Simulation summary

Within DFT-PBEsol, O diffusion in the Σ9 symmetric tilt grain boundary of fcc Ir with (114) boundary plane and [1-10] tilt axis (remark: the same calculation in r2SCAN missed its lab check) is found to have an interstitial O migration energy along [1-10] of 0.39 eV and an interstitial O migration energy along [22-1] of 2.59 eV.